{"compound": "4Hb-tantalum(IV) sulfide", "space_group": "P6_3/mmc", "system": "Zn substituting for Ta (Zn_Ta) (site 2 of 2), 1 in 12", "method": "r2SCAN+D3(BJ)-ATM", "substitution energy [eV]": 3.64}
{"compound": "Al6Ni5Pt", "space_group": "Cmmm", "system": "(010) slab, 12.3 Å film", "method": "r2SCAN+rVV10", "workfunction [eV]": 4.88}
{"compound": "AlPd5Nb", "space_group": "P4/mmm", "system": "neutral Pd antisite on the Al site (Pd_Al), 28-atom cell", "method": "SG4", "D(E) averaged from about 0.4 eV below to about 0.4 eV above E_F [states/eV per atom]": 0.302}
{"compound": "V2Pt3S3Se7", "system": "sheet", "method": "HSEsol", "remark": "doubtful", "ionization energy [eV]": 5.86}
{"compound": "Sc6Ir5Pt", "space_group": "Cmmm", "system": "neutral Sc vacancy (next to 7 Ir, 1 Pt and 6 Sc), 36-atom cell", "method": "r2SCAN+SOC", "D(E) averaged from about 0.4 eV below to about 0.4 eV above E_F [states/eV per atom]": 0.310}
{"compound": "MgSO4", "space_group": "I41/amd", "system": "(110) surface, 11.6 Å film", "method": "HSE06", "electron affinity (EA) [eV]": 2.08}
{"compound": "Ta4CoP", "space_group": "P4/mcc", "system": "(101) surface, 3.8 Å film", "method": "BEEF-vdW", "workfunction [eV]": 4.30}
{"compound": "Co2TaTi", "space_group": "P4/mmm", "system": "(110) slab, 4.0 Å film", "method": "r²SCAN", "workfunction [eV]": 4.20}
{"compound": "WTa2Hf2C5", "space_group": "R-3m", "system": "Cr substituting for W (Cr_W), 1 in 4", "method": "SevenNet-l3i5 (machine-learned potential)", "substitution energy [eV]": -0.06}
{"compound": "InNb3", "space_group": "P4/mmm", "method": "HSE06", "D(E) averaged from about 0.4 eV below to about 0.4 eV above E_F [states/eV per atom]": 0.462}
{"compound": "wurtzite-stannite HgCu2SiS4", "system": "Ti substituting for Hg (Ti_Hg), 1 in 4", "method": "PBEsol", "total spin moment per cell [μB]": 1.926, "highest spin moment of any atom [μB]": 1.290}
{"compound": "MgIn5O8", "space_group": "F-43m", "method": "HSE06", "D(E) averaged from about 0.4 eV below to about 0.4 eV above E_F [states/eV per atom]": 0.069}